Task: estimate the HSEsol result for KCaBiCl6 (space group P-31c).
Answer: theoretical band gap 5.16 eV

Q: What does DD-r2SCANH with spin-orbit coupling give for PbCu2SiS4 (space group P3221)?
A: The theoretical band gap is 1.46 eV.
In the lab, PbCu2SiS4 (α, trigonal) shows a band gap of 1.69 eV.

Task: estimate the B3LYP result for Ba7MgW8O32 (space group P1).
Answer: theoretical band gap 6.34 eV

Task: estimate the HSE06 hybrid DFT result for Ba15TiP48 (space group P1).
Answer: theoretical band gap 1.83 eV

Q: What does HSE06 hybrid DFT give for SrGeTeO6 (space group P312)?
A: The theoretical band gap is 5.19 eV.

Task: estimate the HSE06 hybrid DFT result for YAg3Cl6 (space group C2/m).
Answer: theoretical band gap 3.68 eV

Task: estimate the r2SCAN0 result for Ba24VSi7O40 (space group I-4m2).
Answer: theoretical band gap 3.92 eV

Q: What does HSE06 hybrid DFT give for o-MgB12C2?
A: The theoretical band gap is 2.93 eV.

Q: What does DD-RSH-CAM with spin-orbit coupling give for In7SbSi8O28 (space group C2)?
A: The theoretical band gap is 4.84 eV.

Task: estimate the HSE06 hybrid DFT result for LaB2O4Cl (space group P-1).
Answer: theoretical band gap 6.66 eV

Task: estimate the r2SCAN meta-GGA result for Fe2Co5Si (space group Pbam).
Answer: theoretical band gap 0.00 eV

Q: What does HSE06 hybrid DFT give for AlSiTe3 (space group P-31m)?
A: The theoretical band gap is 1.69 eV.

Q: What does r2SCAN+rVV10 give for Tl2Mg3Cl8 (space group C2/m)?
A: The theoretical band gap is 4.46 eV.

Q: What does DD-RSH-CAM with spin-orbit coupling give for CaGe4O9 (space group C2)?
A: The theoretical band gap is 7.14 eV.

Q: What does r2SCANh give for Sc7In24SbS48 (space group R3)?
A: The theoretical band gap is 1.64 eV.

Task: estimate the DFT (PBEsol) result for Sr2Cu6P5 (space group I4/mmm).
Answer: theoretical band gap 0.00 eV